With HSE06 on r2SCAN+rVV10 geometries, we obtain for α-In2Se3-type monolayer AlGaTe3 (Te-Al-Te-Ga-Te, bottom to top) (relaxation started from the polar configuration with the tetrahedral metal site below the octahedral one) (remark: not checked against measurements; the polar form is unstable; another form is lower than the polar one) a computed band gap of 0.71 eV.
Calculations on polar o-Hf0.5Zr0.5O2 with 6.25% of the cations replaced by Er and 1.56% of the O sites left vacant as compensation (film constrained in plane to the (001) net of the polar phase, biaxially strained by -2%, own lowest-energy orientation, alloy modeled by one Hf15Zr15Er2O63 SQS) with HSE06 on r2SCAN+rVV10 geometries (remark: not checked against measurements; 4f levels left out) yield a computed band gap (counting any defect levels) of 4.93 eV.
With PBEsol, we obtain for rock-salt AlN co-doped with 25 at.% Ca and 25 at.% Sn (cation basis) (σ = 0, single SQS configuration, Al24Ca12Sn12N48) (remark: the same calculation in HSE06 missed its lab check) a computed band gap (counting any defect levels) of 1.90 eV.
Calculations on 6.25 cat.% Gd + 3.12 cat.% Ge co-doped tetragonal Hf0.5Zr0.5O2 (P42/nmc) with compensating O vacancies on 1.56% of O sites (σ = 0, single SQS configuration, Zr15Hf14Gd2GeO63) with LDA (remark: not checked against measurements; 4f levels left out) yield a computed band gap (counting any defect levels) of 4.12 eV.
Calculations on wurtzite GaN with Lu on 33.3% of the cation sites ((0001) film at -1% biaxial strain, one quasi-random Ga32Lu16N48 cell) with HSE06 on r2SCAN+rVV10 geometries (remark: this method missed its lab check) yield a computed band gap (counting any defect levels) of 3.36 eV.
Calculations on layered hexagonal (held flat) Zn0.67Mg0.33O with Ge on 4.17% of the cation sites and compensating vacancies on 4.17% of the cation sites (stress-free, one quasi-random Zn28Mg16Ge2O48 cell) with PBEsol (remark: the same calculation in HSE06 missed its lab check) yield a computed band gap (counting any defect levels) of 1.16 eV.
With r2SCAN, we obtain for zinc blende Al0.67Sc0.33N with C on 2.08% of the anion sites and O on 2.08% of the anion sites (σ = 0, single SQS configuration, Al32Sc16CN46O) (remark: the same calculation in HSE06 missed its lab check) a computed band gap (counting any defect levels) of 2.61 eV.
Calculations on (Nd, Al) co-substituted perovskite BaTiO3 (1 Nd on Ba sites and 1 Al on Ti sites per 8 formula units) (single SQS, zero stress, space group R3m) with DD-PBE0 on r2SCAN+rVV10 geometries (remark: not checked against measurements; 4f levels left out) yield a computed band gap of 3.64 eV.
With HSE06 on r2SCAN+rVV10 geometries, we obtain for rock-salt GaN co-doped with 12.5 at.% Mg and 4.17 at.% Mo (cation basis) (σ = 0, single SQS configuration, Ga40Mg6Mo2N48) (remark: this method missed its lab check) a computed band gap (counting any defect levels) of 1.97 eV.
With HSE06 on r2SCAN+rVV10 geometries, we obtain for S-for-anion substituted Pca21 ZrO2, 1.56% of the anion sites (mechanically free, Zr32O63S cell, lowest of the unconstrained pathways found for reversing the polarization of 32 formula units) a computed band gap (at the transition state) of 4.66 eV.
With r2SCAN+rVV10, we obtain for ZB GaN containing 12.5% lithium and 25% silicon (cation basis) (σ = 0, single SQS configuration, Ga30Si12Li6N48) (remark: the same calculation in HSE06 missed its lab check) a computed band gap (counting any defect levels) of 1.32 eV.
With HSE06 on r2SCAN+rVV10 geometries, we obtain for GaN (wurtzite), Mg content 16.7% and Zr content 16.7% of cation sites ((0001) film, ε_xx = ε_yy = +2%, single SQS cell (Ga32Mg8Zr8N48), lowest unconstrained switching pathway found, 48 f.u. switched) a computed band gap (at the transition state) of 2.72 eV.